Crystal	Symmetry	Case	Method	Remark	Log10 of the equilibrium concentration per lattice site at 400 °C (stoichiometric crystal)	Log10 of the equilibrium concentration per lattice site at 400 °C (0.2 at.% excess Mo)	Log10 of the equilibrium concentration per lattice site at 400 °C (0.2 at.% excess Si)
Mo1 Si2	I4/mmm	Mo interstitial, most favourable hollow-site position identified, excluding dumbbell configurations	RPBE + dilute-defect thermodynamics with r2SCAN vibrations	not checked against measurements; may not be converged with the cell's size	-64.9	-45.4	-77.5